Computed values

* B2Pt3 (R-3c, no. 167): DFT-PBEsol lowest zone-centre optic mode frequency (negative when imaginary) 84.41 1/cm, phonon contribution to the basal-plane electrical resistivity at 300 K 11.56 micro-ohm cm, c-axis resistivity due to electron-phonon scattering at 300 K 7.568 micro-ohm cm, λ_e-ph 0.233, electron mean free path (EMFP) at 300 K 19.42 nm